Computed values

N3NbV2 (#174), (0001) plane strained biaxially by +2.25% | r2SCAN | E_strain: 20.81 meV/atom | mean in-plane stress σ_∥ (positive = tensile): 14.52 GPa
MoReS4 (#187) | rVV10 | unit-cell edge length a: 3.244 Å | unit-cell parameter c: 12.18 Å | crystallographic density D_x: 6.138 g cm⁻³ | average nearest-neighbor distance ⟨d_NN⟩: 2.433 Å